Al(CH3)3 adsorbed on Ru(0001) precovered with 1.3 hfac per nm² (1.59 nm² cell, hfac: hexafluoroacetylacetonate) was studied in rev-vdW-DF2 (remark: an adsorbed state may be short-lived), where its shortest Al-Ru distance (adsorbate Al, surface Ru) equals 2.49 angstrom, its shortest C-Ru distance (adsorbate C, surface Ru) equals 2.34 angstrom, its maximum Al-C bond length within the adsorbate equals 2.10 angstrom and its intramolecular Al–H bond length of the adsorbed species equals 2.00 angstrom.